Computed values

Crystal, Symmetry, Case, Method, Remark, Density of states within about 0.2 eV of the Fermi level [states/eV per atom]
monoclinic TiSnSe4, P2/m, -, rVV10, -, 0.316
tetragonal YPd2Si2, I4/mmm, -, DFT-r2SCAN, -, 0.448
rhombohedral ordered HgSe0.4Te0.6, R-3m, with the lattice vectors of Cd5Se2Te3, DFT (LDA), doubtful, 0.481
orthorhombic WTeO3Se3, Cmm2, under 4 GPa pressure, DFT (LDA), -, 0.511